Ru2Ni [P-3m1], +1.6% biaxial strain in the (0001) plane; DFT (LDA); density of states N(E) averaged over approximately EF ± 0.2 eV: 1.440 states/eV per atom; average band velocity magnitude at EF: 3.526 10⁵ m/s